At the r2SCAN meta-GGA level, chlorine substituting for nitrogen (Cl<sub>N</sub>) in silicon carbodiimide nitride (space group Aea2) (substitutional site 8b, coordination number 1 with C ligands, mean bond length at the site 1.21 Å) shows a nearest-neighbour Cl–C distance, charge state +2 of 1.57 Å, a displacement of Cl from the lattice site in charge state +2 of 1.67 Å, a nearest-neighbour Cl–Si distance, charge state 0 of 2.04 Å and a displacement of Cl from the lattice site in charge state 0 of 0.69 Å.
At the DD-RSH-CAM level, a substitutional chlorine dopant (Cl<sub>C</sub>) in cubic diamond (carbon) shows a nearest-neighbour Cl–C distance, charge state +2 of 1.75 Å, a displacement of Cl from the lattice site in charge state +2 of 0.17 Å, a nearest-neighbour Cl–C distance, charge state +1 of 1.74 Å, a displacement of Cl from the lattice site in charge state +1 of 0.33 Å, a nearest-neighbour Cl–C distance, charge state 0 of 1.72 Å and a displacement of Cl from the lattice site in charge state 0 of 0.34 Å.